## BeZnS₂ [Pmc2₁, #26], (010) surface plane, 12.5 Å thick layer
DFT (LDA) results
electron affinity: 3.29 eV

## BaSrTiSnO₆ [F4̄3m, #216]
WC results
electron effective mass: 0.45 electron masses

## BeAgVO₄ [I4̄, #82], neutral native beryllium interstitial (Beᵢ), 35 atoms per supercell
DFT-PBEsol results
calculated widest gap near the Fermi level: 1.568 eV
calculated gap between filled and empty levels: 0.114 eV

## ordered Mg₀.₂₅Zn₀.₇₅La [Pmmm, #47], calcium at the lanthanum position (Ca_La) (next to 6 La, 2 Mg and 6 Zn), 1 out of 16
vdW-DF3-opt1 results
remark: doubtful: it includes the strain energy of another functional's geometry
substitution energy: 0.07 eV

## Ni₈N [Fm3̄m, #225], (111) surface plane, 8.2 Å thick layer
optPBE-vdW results
magnetic moment: 0.29 μB per atom

## Sr₂PdNi₃Sn₄ [P4̄m2, #115], neutral strontium monovacancy (V_Sr), 30-atom simulation cell, with respect to the elemental phases
GAM results
remark: doubtful: it includes the strain energy of another functional's geometry
formation energy: 2.01 eV

## CoNiB [Fdd2, #43], aluminum at the cobalt position (Al_Co), 1 out of 8
DFT-PBEsol results
substitution energy: 0.02 eV

## TaNbB2 [P4/mmm]
WC results
density of states within about 0.4 eV of the Fermi level: 0.215 states/eV per atom